LaAl2Si2 (P-3m1), +2% biaxial strain in the (0001) plane; PBEsol+SOC; D(E) averaged from about 0.2 eV below to about 0.2 eV above EF: 0.387 states/eV per atom
V2Pt3 (I4/mmm); vdW-DF3-opt2; D(E) averaged from about 0.2 eV below to about 0.2 eV above EF: 0.696 states/eV per atom
AuCd-type MoPt, under +1.2% shear between [010] and [001]; hybrid DFT (HSE06); D(E) averaged from about 0.2 eV below to about 0.2 eV above EF: 0.401 states/eV per atom; Fermi velocity averaged over the Fermi surface: 5.769 10⁵ m/s; strain energy: 0.985 meV atom⁻¹; τ_shear: 1.750 GPa
MnPtNi4 (Cmmm); hybrid DFT (HSE06); D(E) averaged from about 0.2 eV below to about 0.2 eV above EF: 0.289 states/eV per atom; DOS spin polarization near EF: -26.41 %; maximum local spin moment: 4.169 μB